1. (101) Ti3Sb surface (I4/mcm, #140), 7.0 Å film: MS-PBEl work function Φ 3.5 eV
2. (11-20) VTaNa2Se4 surface (P-6m2, #187), 3.5 Å film: hybrid DFT (HSE06) work function Φ 3.9 eV
3. GaMnMoC (P6_3mc, #186): r2SCAN+rVV10 electronic density of states near the Fermi level (within about 0.4 eV) 0.465 states/eV per atom, spin polarization near the Fermi level -25.49 %, max. atomic spin moment ms 2.417 Bohr magnetons
4. BaPb3 (R-3m), (0001) surface, 22.9 Å film: rev-vdW-DF2 (remark: doubtful: it includes the strain energy of another functional's geometry) surface energy γ 0.5 J m-2
5. CaMgP2Se6, neutral Mg-on-P antisite in a sheet, 30-atom cell: DFT (r2SCAN) (remark: doubtful: the moment doesn't fit the electron count, so bands are partly filled on this k-mesh) total spin moment per cell 2 Bohr magnetons, max. atomic spin moment ms 0.147 Bohr magnetons
6. AlIr3YB (P6_3/mmc, #194): PET-OMat-S (machine-learned potential) formation enthalpy -0.6 eV per atom
7. Ga6Zr10C (P-31m, #162), substitutional Ti impurity at the Zr site (site 3 of 3), 5% Ti: DFT-PBEsol electronic density of states near the Fermi level (within about 0.4 eV) 0.837 states/eV per atom
8. NbNi2Al (P63/mmc), (10-10) surface, 10.4 Å film: v2-sregTM electronic density of states near the Fermi level (within about 0.2 eV) 0.903 states/eV per atom
9. Ta2N (P-31m), (10-11) surface, 10.0 Å film: r2SCAN+SOC work function Φ 3.7 eV
10. V3ZrC4 (R-3m, #166): DFT-PBEsol lowest optical phonon frequency at Γ (imaginary shown as negative) 152.3 cm⁻¹
11. Zr2BTe (P6_3/mmc, #194), neutral B vacancy defect, 32-atom cell: DFT (LDA) electronic density of states near the Fermi level (within about 0.4 eV) 0.454 states/eV per atom
12. GaAgO2 (Pna2_1, #33), substitutional S impurity at the O site (3-fold site), 1 in 16: hybrid DFT (HSE06) lattice parameter a 5.610 Å, lattice constant b 7.237 Å, length of lattice vector c 5.605 Å, avg. dopant–NN distance (2 neighbors) 2.257 Å, per-atom volume change ΔV/V0 2.976 %
13. (10-11) Bi2Sn4P surface (R-3m, #166), 7.4 Å film: TM (remark: doubtful: it includes the strain energy of another functional's geometry) surface energy γ 0.4 J m-2
14. Ti2TaMoCo12 (Fmm2): optPBE-vdW electronic density of states near the Fermi level (within about 0.4 eV) 1.181 states/eV per atom, spin polarization near the Fermi level -39.95 %, max. atomic spin moment ms 1.147 Bohr magnetons
15. InZnZr2 (P4/mmm, #123): SG4 electronic density of states near the Fermi level (within about 0.4 eV) 0.832 states/eV per atom
16. Sc4P3Te (P6_3/mmc, #194), substitutional Ta impurity at the Sc site (3-fold site), 12.5% Ta: hybrid DFT (HSE06) electronic density of states near the Fermi level (within about 0.4 eV) 0.257 states/eV per atom
17. (010) Cd2P3I surface (C2/c, #15), 13.9 Å film: DFT-PBEsol surface energy γ 0.8 J m-2
18. (010) WV2TiN2 surface (Imm2, #44), 8.4 Å film: DFT-PBEsol electronic density of states near the Fermi level (within about 0.2 eV) 0.898 states/eV per atom
19. Rh8Ru, (100) surface slab, about 8 Å thick ({110} on the underlying cubic axes), with Au for the outermost Rh: HSEsol (remark: doubtful) electronic density of states near the Fermi level (within about 0.2 eV) 0.942 states/eV per atom
20. (010) SnAg2SSe2 surface (Cmc2_1, #36), 7.2 Å film: DFT-PBEsol surface energy γ 0.2 J m-2
21. NiPtCoSi3 (R3m, #160), neutral Pt antisite on the Ni site, 24-atom cell, from the pure elements: DFT (LDA) (remark: doubtful: it includes the strain energy of another functional's geometry) ΔEf -0.1 eV
22. SrCu2O3 (Cmmm), N substituting for O (3-fold site), 1 in 18: DFT (r2SCAN) lattice parameter a 3.914 Å, lattice constant b 11.48 Å, length of lattice vector c 3.528 Å, avg. dopant–NN distance (3 neighbors) 1.887 Å, per-atom volume change ΔV/V0 0.176 %
23. PdPtGe (P4/nmm), neutral O interstitial, 24-atom cell, from the pure elements: hybrid DFT (HSE06) (remark: doubtful: it includes the strain energy of another functional's geometry) ΔEf 0.3 eV
24. Mg3Ga2SnO8 (Cm), Cu substituting for Mg (site 1 of 3), 1 in 6: hybrid DFT (HSE06) (remark: doubtful: it includes the strain energy of another functional's geometry) substitutional energy 4.7 eV